At the v2-sregTM level, the (110) surface of TiNbMoAl in P4mm (6.9 Å film) shows an electronic density of states near the Fermi level (within about 0.2 eV) of 0.954 states/eV per atom.

At the hybrid DFT (HSE06) level, the (110) Ga2SiSe surface in #122 (4.0 Å thick) shows a surface formation energy of 0.5 J m-2.

At the DFT (r2SCAN) level, Hf3V3Ag4 in Amm2 shows a mass per unit volume of 10.73 g/cc, a ⟨dNN⟩ of 2.757 Å, a lattice parameter a of 4.608 Å, a lattice parameter b of 4.610 Å, a c of 16.31 Å and an average distance from V to its 8 nearest neighbors of 2.769 Å.

According to OFR2, neutral antisite titanium on the tungsten sublattice (TiW) in Ti2W intermetallic in #164 (supercell of 27 atoms) has an electronic density of states near the Fermi level (within about 0.4 eV) of 1.410 states/eV per atom.

At the MACE-MPA-0+D3(BJ) (machine-learned potential) level, a neutral aluminum-site vacancy (VAl) (site 2 of 2) in lithium silver aluminum sulfide LiAgAl2S4 in #82 (32 atoms per supercell, pure elements as reference) shows a formation energy E_f of 6.2 eV.

At the HSE12s level, the (110) face of MgScAu2 intermetallic in #225 (9.3 Å thick) shows an electron work function of 3.8 eV.

At the rev-vdW-DF2 level, the copper bismuth oxide Cu2BiO4 in #15 shows an electronic density of states near the Fermi level (within about 0.4 eV) of 0.453 states/eV per atom, a spin polarization ratio near the Fermi energy of 9.63 % and a highest spin magnetic moment among all atomic sites of 0.107 μ_B.

At the r2SCAN-L level, a neutral tungsten-site vacancy (VW) in WPd2 intermetallic in #71 (supercell of 27 atoms) shows an electronic density of states near the Fermi level (within about 0.4 eV) of 0.629 states/eV per atom.

According to GAM, the (110) surface of BaYIn2 in P4/mmm (11.0 Å film) (remark: doubtful: it includes the strain energy of another functional's geometry) has a surface formation energy of 0.7 J m-2.

At the hybrid DFT (HSE06) level, Ga2GeO5 in #58 shows a strong-absorption onset (α = 10 μm⁻¹) of 5.737 eV, an optical reflectivity at a wavelength of 589 nm of 7.328 %, a n(589 nm) of 1.742, a k at 589 nm of 0.000, a n(193 nm) of 2.020 and a k at 193 nm of 0.232.

At the BEEF-vdW level, Ga3PSb2 in #25 shows a calculated HOMO-LUMO gap of 0.000 eV.

According to DFT (PBEsol), a cobalt-for-manganese substitution (CoMn) in Nb6MnAl intermetallic in #200 (on 1 of 4 sublattice sites) has a substitution energy of -0.2 eV.

At the DFT (r2SCAN) level, a silicon-for-arsenic substitution (SiAs) (8-fold site) in lanthanum iridium indium arsenide La2Ir4InAs3 in #115 (on 1 of 12 sublattice sites) shows a lattice parameter a of 4.209 Å, a c of 10.86 Å, a ⟨dNN⟩ (dopant site, 8-fold coordination) of 2.763 Å and a relative variation of the volume per atom of -0.366 %.

At the DFT (r2SCAN) level, a neutral hafnium-site vacancy (VHf) (next to 4 Ag, 2 Cu and 8 Hf) in Hf2AgCu intermetallic in #99 (supercell of 32 atoms) shows a mean outward relaxation of the nearest neighbours around the defect of -0.072 Å and a largest atomic shift in the host crystal of 0.262 Å.

At the DFT (r2SCAN) level, a neutral zinc-site vacancy (VZn) (site 1 of 2) in ordered Hg0.6Zn0.4Se in #8 (supercell of 30 atoms) shows a mean outward relaxation of the nearest neighbours around the defect of -0.108 Å and a largest atomic shift in the host crystal of 0.244 Å.

At the r2SCAN+SOC level, the (10-10) surface of Ba2Pt6GeAs in R-3m (7.7 Å film) shows a calculated VBM–CBM gap of 0.0 eV.

At the DFT (PBEsol) level, the (101) face of ZrCd intermetallic in #129 (8.7 Å thick) shows an electronic density of states near the Fermi level (within about 0.2 eV) of 1.017 states/eV per atom.

According to r2SCAN+SOC, Zn substituting for Ag in Ag2GaAl4 in R-3m (1 in 8) has an electronic density of states near the Fermi level (within about 0.4 eV) of 0.305 states/eV per atom.

According to DFT (PBEsol), Ti2AgLi3Cs4Te8 in #5 has a formation energy from the elements of -0.9 eV per atom.

At the DFT (r2SCAN) level, the zirconium copper gallium germanide Zr6CuGaGe in #174 shows a calculated VBM–CBM gap of 0.0 eV.

According to DFT (r2SCAN), a neutral iridium self-interstitial (Ir_{i}) in La2Ir3AgGa4 intermetallic in #115 (supercell of 30 atoms) has a largest atomic shift in the host crystal of 0.504 Å.

According to MACE-MPA-0 (machine-learned potential), ScNi4Pt intermetallic in #65 (remark: doubtful: the cell and its end members may not have kept one structure) has a ScNi5–ScPt5 mixing energy (P6/mmm endmembers as reference) of -55.28 meV per atom.

At the hybrid DFT (HSE06) level, an indium-for-titanium substitution (InTi) (site 1 of 2) in Ti2NbSi3C6 in #156 (on 1 of 6 sublattice sites) shows an electronic density of states near the Fermi level (within about 0.4 eV) of 0.126 states/eV per atom.

According to hybrid DFT (HSE06), the (0001) face of palladium gold bismuth antimonide Pd3AuBi2Sb6 in #148 (11.1 Å thick) has an electronic density of states near the Fermi level (within about 0.2 eV) of 0.369 states/eV per atom.